First-principles data

N3Sc3Zr (C2/m) was studied in r²SCAN, where its density equals 4.74 g/cm³, its cohesive energy of the solid equals 6.43 eV per atom and its electronic density of states at the Fermi level N(EF) equals 0.312 per eV per atom.

Within r²SCAN, La2S5Sb (Pbam) is found to have a density of 5.05 g/cm³, an energy relative to competing phases of 10 meV per atom, a cohesive energy of the solid of 4.81 eV per atom and an electronic density of states at the Fermi level N(EF) of 0.19 per eV per atom.

O4SnTi (Cmm2) was studied in GGA-PBEsol, where its density equals 5.64 g/cm³ and its energy relative to competing phases equals 28 meV per atom.

Within r²SCAN+rVV10, CuTe8Y4 (Pc) is found to have a density of 6.30 g/cm³, an energy relative to competing phases of 25 meV per atom, a cohesive energy of the solid of 4.47 eV per atom and an electronic density of states at the Fermi level N(EF) of 0.14 per eV per atom.

Er3Fe4Ge4 (Immm) was studied in r²SCAN, where its density equals 8.89 g/cm³, its energy relative to competing phases equals 32 meV per atom and its electronic density of states at the Fermi level N(EF) equals 0.54 per eV per atom.

Bi2O2Te (I4/mmm) was studied in r²SCAN+rVV10, where its density equals 9.58 g/cm³, its energy relative to competing phases equals -32 meV per atom and its cohesive energy of the solid equals 3.68 eV per atom.

Within r²SCAN, L12 ZrIr3 (Pm-3m) is found to have a density of 17.90 g/cm³, an energy relative to competing phases of -131 meV per atom and an electronic density of states at the Fermi level N(EF) of 0.63 per eV per atom.

CuCdVO4 (Cmcm) was studied in r²SCAN+U, where its density equals 5.50 g/cm³ and its energy relative to competing phases equals 15 meV per atom.

Hf2O12P2S (Pc) was studied in r²SCAN+rVV10, where its density equals 4.44 g/cm³, its energy relative to competing phases equals -13 meV per atom and its cohesive energy of the solid equals 6.15 eV per atom.

Within r²SCAN, LiPrSb (P4/nmm) is found to have a density of 5.87 g/cm³, an energy relative to competing phases of -35 meV per atom and an electronic density of states at the Fermi level N(EF) of 0.48 per eV per atom.

Within r²SCAN, CaO4Sr3 (Pm-3m) is found to have a density of 4.65 g/cm³ and an energy relative to competing phases of 37 meV per atom.

Measurements on BMn2 (I4/mcm) find a density of 7.18 g/cm³ (tetragonal, theoretical density). tetragonal BMn2 (I4/mcm) was studied in r²SCAN, where its density equals 7.30 g/cm³, its energy relative to competing phases equals 40 meV per atom, its cohesive energy of the solid equals 4.49 eV per atom and its electronic density of states at the Fermi level N(EF) equals 0.30 per eV per atom.

Within r²SCAN, Al2Ge2O7 (C2/c) is found to have a density of 4.10 g/cm³, an energy relative to competing phases of 28 meV per atom and a cohesive energy of the solid of 5.64 eV per atom.

CaSc4O6 (C2/m) was studied in r²SCAN, where its density equals 3.96 g/cm³, its energy relative to competing phases equals 128 meV per atom, its cohesive energy of the solid equals 6.59 eV per atom and its electronic density of states at the Fermi level N(EF) equals 0.33 per eV per atom.

AsCaLi (Pnma) was studied in r²SCAN+rVV10, where its density equals 3.34 g/cm³, its energy relative to competing phases equals -86 meV per atom and its cohesive energy of the solid equals 3.54 eV per atom.

Within r²SCAN, Ga3NiZr2 (Cm) is found to have a density of 7.52 g/cm³, an energy relative to competing phases of 20 meV per atom, a cohesive energy of the solid of 4.74 eV per atom and an electronic density of states at the Fermi level N(EF) of 0.46 per eV per atom.

LuPtSi (Pnma) was studied in r²SCAN, where its density equals 12.44 g/cm³, its energy relative to competing phases equals -43 meV per atom, its cohesive energy of the solid equals 6.16 eV per atom and its electronic density of states at the Fermi level N(EF) equals 0.35 per eV per atom.

GeSc5Te4 (R-3m) was studied in r²SCAN+rVV10, where its density equals 5.51 g/cm³, its energy relative to competing phases equals 54 meV per atom, its cohesive energy of the solid equals 4.77 eV per atom and its electronic density of states at the Fermi level N(EF) equals 0.57 per eV per atom.

AlGaO2 (Ima2) was studied in r²SCAN, where its density equals 4.21 g/cm³, its energy relative to competing phases equals 298 meV per atom and its cohesive energy of the solid equals 5.24 eV per atom.

CTh2 (R-3m) was studied in r²SCAN, where its density equals 10.51 g/cm³, its cohesive energy of the solid equals 6.75 eV per atom and its electronic density of states at the Fermi level N(EF) equals 0.74 per eV per atom.

InGeTe3 (R-3) was studied in r²SCAN+rVV10, where its density equals 5.95 g/cm³, its energy relative to competing phases equals -26 meV per atom and its cohesive energy of the solid equals 3.11 eV per atom.

Cu2Pd5Pt5 (C2/m) was studied in r²SCAN, where its density equals 15.55 g/cm³, its energy relative to competing phases equals 16 meV per atom, its cohesive energy of the solid equals 4.80 eV per atom and its electronic density of states at the Fermi level N(EF) equals 1.21 per eV per atom.

Within rev-vdW-DF2, In2Mg2S5 (P-3m1) is found to have a density of 3.60 g/cm³ and an energy relative to competing phases of 27 meV per atom.

Y5Te4I (I4/m) was studied in r²SCAN+rVV10, where its density equals 6.06 g/cm³, its energy relative to competing phases equals 94 meV per atom, its cohesive energy of the solid equals 4.72 eV per atom and its electronic density of states at the Fermi level N(EF) equals 0.59 per eV per atom.

Within r²SCAN, BaCrN2 (Cmce) is found to have a density of 5.56 g/cm³, an energy relative to competing phases of 29 meV per atom, a cohesive energy of the solid of 4.75 eV per atom and an electronic density of states at the Fermi level N(EF) of 0.21 per eV per atom.

Within rev-vdW-DF2, ClIPdTe (P-1) is found to have a density of 6.18 g/cm³ and an energy relative to competing phases of -3 meV per atom.

When Mg6Cu16Si7 (Fm-3m) is measured, the density is 5.57 g/cm³ (Th6Mn23 type). Mg6Cu16Si7 (Fm-3m) was studied in GGA-PBEsol, where its density equals 5.85 g/cm³, its energy relative to competing phases equals -22 meV per atom and its electronic density of states at the Fermi level N(EF) equals 0.20 per eV per atom.

Within LDA, Bi2SnSr2 (Cmc21) is found to have a density of 7.00 g/cm³, an energy relative to competing phases of 74 meV per atom and an electronic density of states at the Fermi level N(EF) of 0.04 per eV per atom.

Experiment gives Cu2HgS4Si (Pmn21) a density of 5.2271 g/cm³ (orthorhombic, X-ray density). wurtz-stannite Cu2HgS4Si was studied in r²SCAN, where its density equals 5.24 g/cm³, its energy relative to competing phases equals -1 meV per atom and its cohesive energy of the solid equals 3.58 eV per atom.

In the lab, BaO (Fm-3m) shows a density of 6.09 g/cm³ (halite, calculated from molar volume). rock-salt BaO (Fm-3m) was studied in r²SCAN, where its density equals 5.87 g/cm³ and its energy relative to competing phases equals -502 meV per atom.

F5Mg2Na (Cmcm) was studied in r²SCAN, where its density equals 2.90 g/cm³, its energy relative to competing phases equals 48 meV per atom and its cohesive energy of the solid equals 4.70 eV per atom.

Co2In5Zr4 (P2/m) was studied in GGA-PBEsol, where its density equals 8.11 g/cm³, its energy relative to competing phases equals -22 meV per atom and its electronic density of states at the Fermi level N(EF) equals 0.51 per eV per atom.